Sr6NiAu2 (R-3) by DFT-r2SCAN -> Sr 4d partial density of states at the Fermi level per eV per Sr atom 0.53, Ni 3d partial density of states at the Fermi level per eV per Ni atom 0.18, Au 5d partial density of states at the Fermi level per eV per Au atom 0.021
Sc3Ni2PdSn3 (P-62m) by DFT-r2SCAN -> real dielectric function ε1(633 nm) 7.2, imaginary part of the dielectric function at 633 nm 26
Rb2LiGaAs2 (Ibam) by DFT-HSE06 -> theoretical Eg (direct) 1.84 eV, bandgap calculated with spin–orbit coupling (SOC) 1.74 eV
La4RhPt (C2/c) by DFT-r2SCAN -> number of electrons in occupied 5d states per Pt atom 8.8, EF-referenced center of mass of the occupied Pt 5d partial DOS -3.81 eV